Computed values

Q: What does HSE06 give for a substitutional Ca impurity at the Ga site neighboring a missing O atom in beta-Ga2O3 (with the O site 3-coordinated by Ga (⟨d⟩ = 1.91 Å) and the Ga site 6-coordinated by O (⟨d⟩ = 2.00 Å), net spin moment 1 μ_B at q = +2, 0 μ_B at q = +1, q = +2 metastable)?
A: The mass-weighted displacement ΔQ between charge states +2 and +1 is 2.86 amu^½ Å and the largest atom displacement on changing charge state, +2/+1 is 0.20 Å.

Task: estimate the r2SCAN+rVV10 result for the band of the rock of CH3 bonded to N (mixed with the antisymmetric N-C stretch of CH3 bonded to N; the 3rd highest in wavenumber of 3 such; 2 modes per cell) at the reacting site before the step NMe2* → NMe* + CH3* (earlier: NMe2 is adsorbed alone) on Ru(0001) (clean) (in-plane cell area of 1.0 nm²).
Answer: weight of the assigned motion in the band 69 %